crystal & space group & system & method & remark & result \\
\hline
Σ89 (850)[001] symmetric tilt grain boundary in fcc Rh & - & - & DFT-r2SCAN & - & radius of the largest interstitial hole, to the nearest nucleus 2.16 Å \\
InGaZnO$_4$ (space group R3m) doped with 3.1×10²¹ cm⁻³ Sn on 25% of the Ga sites & - & layered Ga/Zn ordering, periodically repeated neutral impurities, r2SCAN lattice of the pure host crystal, spin-orbit coupling not included & HSE06 on r2SCAN geometries & not checked against measurements & free-electron-to-donor ratio n/N$_D$ 1; theoretical bandgap of the undoped material 2.996 eV \\
gas-phase reaction TiCl3(Me-amd) → TiCl3 + Me-amd & - & Me-amd: N,N'-dimethylacetamidinato & ωB97M(2)//PBE0-D3(BJ) & not checked against measurements & BDE at 298 K 357.2 kJ/mol \\
indium gallium zinc oxide (InGaZnO$_4$) & P2/m, monoclinic & interstitial calcium (Ca$_{i}$) diffusion, with its cations ordered, path: the lowest for long-range travel along one line, charge +2 & DFT-PBEsol & a rival form or path lies close; not checked against measurements & migration volume (positive if pressure raises the barrier) 0.1 Å³; slope of migration energy vs. tensile biaxial strain in the (001) plane -30 meV/%; slope of the hopping barrier versus tensile strain for uniaxial loading along [100] -5 meV/% \\
bare CoSi2(111), ending in a Si-Co-Si trilayer & - & surface Co atom (bonded to H and 7 Si; 0.6 Å below the adsorbate-free surface's top heavy atom) beside reacted SiH3(NiPr2) (split into C6H16NSi (on Co and Si) and H (on Co and Si)), coverage 0.91 per nm² & r2SCAN ΔSCF on r2SCAN+rVV10 geometries & its lab check passed, but had no case like this; its calibration, in a metal, may not carry over; other products may be lower & Co 2p3/2 core-level binding energy relative to E$_F$ (calibrated against one experimental peak) 778.48 eV \\
polar orthorhombic (Pca21) HfO2 with Tb on 12.5% of the cation sites and compensating vacancies on 3.12% of the O sites & - & stress-free, one quasi-random Hf28Tb4O62 cell & r2SCAN+rVV10 & not checked against measurements & lattice parameter a 5.251 Å; lattice constant b 5.062 Å; cell parameter c 5.114 Å \\
amorphous Ta2O5 with 4.7 OH per nm² & - & reaction OH* + AcOH → OAc* + H2O (AcOH = acetic acid), 1.27 nm² cell & rev-vdW-DF2//r2SCAN+rVV10 & not checked against measurements; one patch of a glass that a learned potential made; the slab has a lower form & adsorbed-product state energy with respect to the isolated reactants -1.16 eV; energy of the separated products relative to the separated reactants 0.02 eV; ΔE$_{rxn}$ (separated reactants → separated products, surface annealed) -0.27 eV; energy required to desorb the gaseous product 1.18 eV \\
O vacancy near the nitrided SiO$_2$/4H-SiC interface (polar faces) & - & Si-face 4H-SiC(0001) with nitrided SiO$_2$, site bonded to 2 Si in the amorphous SiO$_2$, 3.9 Å from interface 1 & HISS & one site in one model; not converged with the cell's size; the same calculation in HSE06 missed its lab check & (+2/0) charge transition level above the VBM of 4H-SiC 0.86 eV \\